DFT results

SrGa₄(112) [I4/mmm]/HfS₂(0001) [P3̄m1] stack by r²SCAN+rVV10 => smallest cross-interface atomic separation 2.50 Å, interfacial dipole -1.35 eV
junction formed by a layer of Ge on (001)-oriented Si by DFT (r2SCAN) => valence band offset of Ge with respect to Si 0.81 eV, conduction band offset of Ge with respect to Si 0.32 eV
film of Ga(010) on KBr(001) (rock salt structure) by r²SCAN+rVV10 with HSE06 band edges => φBn 2.94 eV
YGa₂(101̄1) [P6/mmm]/BiNbO₄(010) [Pnna] stack by r²SCAN+rVV10 (remark: this method failed a lab check: work of separation) => work of separation per unit area 2.39 J/m2
Si(111) with a Gd₅Si₃ overlayer, with interfacial Mg by r²SCAN with HSE06 band edges (remark: this method failed its lab check; 4f levels left out) => φBn 0.27 eV, φBp 0.85 eV
film of a-Ga₀.₇Al₀.₃O₁.₅ on 4H-SiC by DFT (r2SCAN) (remark: a learned potential made the glass) => dielectric layer mass density 4.323 g/cm^3, optical permittivity of the dielectric 3.113
SrHfO₃(001) [Pnma]/Na₂S₅(110) [Pnma] stack by r²SCAN+rVV10 => work of separation per unit area 0.57 J/m2, smallest cross-interface atomic separation 2.35 Å, interfacial dipole 0.65 eV
film of In(101) on B-terminated ZrB₂(0001) (aluminium diboride structure) by r²SCAN+rVV10 => interface separation energy 2.53 J/m2, work of adhesion (lesser of the work of separation and twice the metal surface energy) 1.03 J/m2, contact angle θ 0 °, vertical distance across the interface 2.22 Å